We ran r2SCAN meta-GGA on a neutral missing lithium atom in Li2HgSiSe4 (space group I-42m) (32-atom simulation cell) and found that its calculated largest energy gap near the Fermi level is 1.473 eV and its calculated HOMO-LUMO gap is 0.000 eV.
When MoFePtNi (space group I-4m2) is calculated with AM05, the net magnetization is 0.51 Bohr magnetons per atom.
When a substitutional silver impurity at the zirconium site in Ruddlesden-Popper Ba2ZrO4 (space group I4/mmm) (1 out of 5) is calculated with r2SCAN meta-GGA, the lattice parameter a is 4.194 angstrom, the lattice parameter c is 13.37 angstrom, the average distance from the dopant site to its 6 nearest neighbors is 2.101 angstrom and the volumetric strain based on volume per atom is -0.838 %.
When a neutral Se vacancy (site 3 of 7) in NbW3Se7Te (space group P3m1) (48-atom cell) is calculated with optB88-vdW, the average DOS within approximately ±0.4 eV of the Fermi level is 0.300 states/eV per atom.
We ran r2SCAN+rVV10 on a substitutional germanium impurity at the gallium site (site 4 of 4) in Ga4Al2PSb5 (space group P3m1) (1 out of 12) (remark: doubtful) and found that its M_tot per cell is 0.310 μ_B and its largest local spin magnetic moment μ_spin is 0.036 μ_B.
We ran N12 on Sr2P2O7 (space group C2/m) (remark: doubtful) and found that its mh* (harmonic average over directions) is 3.002 m_0.
We ran HSE06 hybrid DFT on the (010) surface of MgAu3Zn4 (space group C2/m) (3.6 Å film) and found that its calculated energy band gap is 0.00 eV.
We ran N12-SX on the (11-20) ordered Mg0.8Zn0.2Se surface (space group R3m) (film 8.3 angstroms in thickness) and found that its calculated energy band gap is 3.61 eV.
When Ta4GaAlC2 (space group Amm2) is calculated with DFT (PBEsol), the average DOS within approximately ±0.4 eV of the Fermi level is 0.338 states/eV per atom.
We ran DFT (PBEsol) on the (110) ScNi surface (space group Pm-3m) (film 8.8 angstroms in thickness) and found that its average DOS within approximately ±0.2 eV of the Fermi level is 0.640 states/eV per atom.
We ran TASK on a (010) film of Cd4ZnS5 (about 10 Å thick ({110} on the underlying cubic axes), with O for the outermost S) and found that its EA is 3.09 eV.
When a substitutional arsenic impurity at the antimony site in Ba2MgSbO6 (space group Fm-3m) (1 out of 4) is calculated with DFT (PBEsol), the substitution energy is 0.49 eV.
We ran PET-MAD-S 1.6 (machine-learned potential) on BeCu2Br4 (space group I-42m) and found that its softest optical mode frequency at q = 0 (negative if unstable) is 51.94 cm⁻¹.
We ran r2SCAN meta-GGA on a substitutional gold impurity at the magnesium site in SrMg2H6 (space group P4/mmm) (1 out of 8) and found that its calculated largest energy gap near the Fermi level is 0.681 eV and its calculated HOMO-LUMO gap is 0.038 eV.
We ran DFT (PBEsol) on PtSi2 (space group Pnnm) and found that its mean atomic volume is 15.7 A^3/atom.
When a substitutional manganese impurity at the cobalt site (next to 6 Co, 2 Ir and 4 W) in WIrCo2 (space group Ama2) (1 out of 16) is calculated with HSE06 hybrid DFT, the average DOS within approximately ±0.4 eV of the Fermi level is 0.335 states/eV per atom, the spin polarization around the Fermi energy is 30.83 % and the largest local spin magnetic moment μ_spin is 3.463 μ_B.